tetragonal La3YCr4O16 (space group P-4m2, #115) by r²SCAN+U -> cell volume per atom 15 Å³ per atom
monoclinic ordered GeSe0.5S0.5 (space group P21/m, #11) by r²SCAN+D4 -> cell volume per atom 23 Å³ per atom
ScGaAs2 (space group Pna21) by r2SCAN meta-GGA -> cell volume per atom 24 Å³ per atom
cubic RhSbTe (space group P213, #198) by r2SCAN meta-GGA -> cell volume per atom 22 Å³ per atom